Simulation summary

ordered Ba₀.₂₅Sr₀.₇₅O [Pm3̄m, #221], under 2 GPa pressure
functional: PET-MAD-S 1.6 (machine-learned potential)
atomic volume: 17.9 Å³ per atom

BaPt₄In [F4̄3m, #216]
functional: r²SCAN+SOC
ΔH_f: -0.55 eV/atom

SrTiBr₆ [R3̄m, #166]
functional: DFT (PBEsol)
ΔH_f: -1.63 eV/atom

WVS₃Te [P3m1, #156]
functional: r²SCAN+D3(BJ)
remark: without LO-TO splitting
highest optical phonon frequency at Γ: 421 1/cm

TiRu₂CN₂ [P3̄m1, #164]
functional: HSEsol
computed E_g: 0.00 eV

IrNiSn₄ [R3̄m, #166]
functional: DFT (PBEsol)
atomic volume: 20.6 Å³ per atom

BaAsO₃ [Fm3̄m, #225]
functional: DFT (PBEsol)
atomic volume: 12.9 Å³ per atom

MgSc2N [R-3m]
functional: vdW-DF3-opt1
atomic volume: 17.2 Å³ per atom

AlB₄N₅ [Imm2, #44]
functional: GFN1-xTB (tight binding)
computed E_g: 2.94 eV

Lu₂Pd₂PBiO₂ [P4mm, #99], at the lattice parameters of La₂Pd₂PBiO₂
functional: optB88-vdW
near-Fermi-level density of states (DOS, window half-width ≈ 0.2 eV): 0.617 states/eV per atom

AgCd₂InSe₄ [Cm, #8]
functional: hybrid DFT (HSE06)
computed E_g: 0.74 eV

BaSrSnTe₃ [C2/m, #12]
functional: hybrid DFT (HSE06)
remark: doubtful: it includes the strain energy of another functional's geometry
formation energy referenced to the P3̄m1 phases of Ba₂SnTe₃ and Sr₂SnTe₃: 1.763 meV per atom